DFT results

r²SCAN predicts that orthorhombic La₄N₃F (space group Cmmm, no. 65) has a CIELAB lightness L* of 39, a color coordinate a* of 3, a b* value of -10 and a chroma C* of 10. r²SCAN predicts that ErRu2Si2 (space group I4/mmm) has a CIELAB lightness L* of 74, a color coordinate a* of -3, a b* value of 7 and a chroma C* of 7. r²SCAN gives monoclinic Ir-In compound IrIn (space group C2/m, no. 12) a CIELAB lightness L* of 78, a color coordinate a* of 0.00, a b* value of 5 and a chroma C* of 5. r²SCAN gives orthorhombic Ca-Mg-Sn compound Ca₃MgSn (space group Cmcm, no. 63) a CIELAB lightness L* of 80, a color coordinate a* of -1, a b* value of 2 and a chroma C* of 2.